N2H4 over fluorinated c-In2O3(111) (bixbyite, 3.4 F_br per nm²), coverage 0.56 per nm², intact by r²SCAN+rVV10 -> d_min(N_ads-In_surf) 2.41 Å, closest H···F hydrogen-bonding contact, adsorbate N-H as donor 1.83 Å, largest change in d(N–N) from the free to the adsorbed molecule 0.017 Å, largest N-H bond length change, adsorbed minus free molecule 0.015 Å
N2 adsorbed on a bare InP(110) slab, coverage 0.68 per nm², intact by r²SCAN+rVV10 -> d_min(N_ads-In_surf) 2.82 Å, largest change in d(N–N) from the free to the adsorbed molecule 0.000 Å
pyridine on the bare InAs(110) surface, coverage 0.64 per nm², intact by r²SCAN+rVV10 -> d_min(N_ads-In_surf) 2.32 Å